ordered Ta1.5Nb0.5O5 (Pmm2, #25), ε = +4.5% along [001], all other strain components zero
functional: PBE
hole mass (harmonic mean over directions): 2.142 m_e
energy relative to the unstrained cell: 21.58 meV/atom
uniaxial stress, positive in tension: 7.490 GPa

C3 Nb3 Y1 (P-6m2, #187)
functional: WC
calculated band gap: 0.00 eV

Pt2 Si2 Th1 (I4/mmm, #139)
functional: LDA
density of states within about 0.2 eV of the Fermi level: 0.503 states/eV per atom

Ag2 Au1 Cu3 Sn2 (Pm, #6), under biaxial strain of +0.5% in the (001) plane
functional: CHGNet 0.3.0 (machine-learned potential)
remark: doubtful: it relaxed to a cell whose proportions differ from the given one's by over 8%
volume: 17.4 Å³ per atom

γ-TiCu, at a pressure of 6 GPa
functional: EAM (force field)
remark: without LO-TO splitting
highest zone-center phonon frequency: 292 cm⁻¹

N11 Na3 V6 (P4bm, #100), at a pressure of 4 GPa
functional: LDA
hole mass (harmonic mean over directions): 1.515 m_e

Hf1 S5 Se1 Zr2 (P3m1, #156), [1-100], [11-20] shear strain component = +4.5%
functional: PET-OMat-S+D3(BJ) (machine-learned potential)
energy relative to the unstrained cell: 7.051 meV/atom
shear stress: 2.306 GPa

Ge1 Ti1 (F-43m, #216), constrained to the PbGe lattice
functional: SevenNet-l3i5 (machine-learned potential)
shear modulus (Hill average): 10.50 GPa
Young's modulus (Hill average): 28.08 GPa
elastic constant C11: 42.71 GPa
elastic constant C12: 21.80 GPa
elastic constant C44: 10.53 GPa
Poisson's ratio (Hill average): 0.337

PbGeSi14 (P-42m), +1% biaxial strain in the (100) plane
functional: PET-MAD-S 1.6 (machine-learned potential)
volume: 21.6 Å³ per atom

C4 Hf1 Nb1 Ta4 (C2/m, #12)
functional: PBE
density: 13.18 g/cm³
mean distance to the nearest neighbour: 2.197 Å
lattice constant a: 15.20 Å
lattice constant b: 3.171 Å
lattice constant c: 5.494 Å
β of the conventional cell: 96.92 °

ordered MoSe1.5Te0.5 (P3m1, #156), under biaxial strain of +1% in the (0001) plane
functional: PBE+D3(BJ)
remark: doubtful
static dielectric constant: 16.4

Au1 Co1 La1 Zr1 (Amm2, #38)
functional: PET-OMat-S (machine-learned potential)
remark: without LO-TO splitting
highest zone-center phonon frequency: 173 cm⁻¹

Ru6Ir (P-3m1), at 3 GPa
functional: PBEsol
density of states within about 0.4 eV of the Fermi level: 0.810 states/eV per atom

Co1 Mo2 Ni1 P2 (P-62m, #189), [0001], [1-100] shear strain component = +4.5%
functional: SevenNet-0 (machine-learned potential)
energy relative to the unstrained cell: 2.139 meV/atom
shear stress: 1.692 GPa

Ir1 Ni7 Si8 (Cm, #8), at a pressure of 6 GPa
functional: PBEsol
volume: 11.9 Å³ per atom

TiPt3S6Se2 (P3m1), +2.4% biaxial strain in the (0001) plane
functional: GFN1-xTB (tight binding)
calculated band gap: 0.00 eV

W3MoS8 (P-6m2)
functional: PBEsol
hole mass (harmonic mean over directions): 0.639 m_e

Au1 I6 K2 Tl1 (P4/mmm, #123)
functional: r2SCAN
remark: doubtful: it includes the strain energy of another functional's geometry
formation energy: -0.91 eV per atom

Na2 Nb1 O6 Sb1 (R-3, #148)
functional: SevenNet-l3i5+D3(BJ) (machine-learned potential)
remark: without LO-TO splitting
highest zone-center phonon frequency: 858 cm⁻¹

Ga6Al2TeSe7 (P3m1)
functional: SevenNet-l3i5+D3(BJ) (machine-learned potential)
bulk modulus: 27 GPa

VSSe (P-3m1)
functional: PBE
net magnetic moment: 0.29 μB per atom

Mg1 O4 Sn2 Zn1 (Pmmm, #47)
functional: MACE-MPA-0 (machine-learned potential)
lowest optical phonon at the zone centre (negative if imaginary): -288.5 cm⁻¹

Mn1 Pb1 Sc4 (F-43m, #216)
functional: PBE
volume: 22.6 Å³ per atom

Cu1 H2 In1 O2 (C2, #5)
functional: r2SCAN+D3(BJ)
density of states within about 0.2 eV of the Fermi level: 0.025 states/eV per atom

Cu3 Rh1 (Cmmm, #65), (001) in-plane biaxial strain of +1.5%, no out-of-plane cell relaxation
functional: PBE
density of states within about 0.2 eV of the Fermi level: 0.781 states/eV per atom
mean Fermi velocity: 3.643 10⁵ m/s
energy relative to the unstrained cell: 5.295 meV/atom

Cr1 N2 Ru1 (P3m1, #156), constrained to the RuWN2 lattice
functional: LDA
remark: doubtful
mean Fermi velocity: 2.345 10⁵ m/s

Mg1 O2 Pb1, two-dimensional structure, biaxial strain ε_∥ = +1%
functional: HSE06@PBE
calculated smallest direct gap: 3.043 eV

TaBi2VO10 (Amm2), on the lattice of TaNb2VO10
functional: PBEsol
mean distance to the nearest neighbour: 1.875 Å
mean distance from the Bi site to its 5 nearest neighbours: 2.038 Å

ordered Si0.75Ge0.25O2 (C2, #5), constrained to the SnSi3O8 lattice
functional: HSE06@PBE
calculated smallest direct gap: 6.702 eV

C6 Ir11 Ni2 Zn4 (Pmmm, #47)
functional: PBE
largest spin moment on one atom: 0.620 μB

ordered Si0.5Ge0.25Sn0.25 (R3m, #160)
functional: PBEsol
calculated band gap: 0.00 eV

Mn1 O4 P1 (Cmcm, #63), under biaxial strain of -1% in the (001) plane
functional: PBEsol
remark: doubtful: it includes the strain energy of another functional's geometry
energy relative to the unstrained cell: 0.678 meV/atom